## TeO2H2 [P4/mmm], on the lattice of TeO2F2
rSCAN results
computed minimum direct band gap: 2.303 eV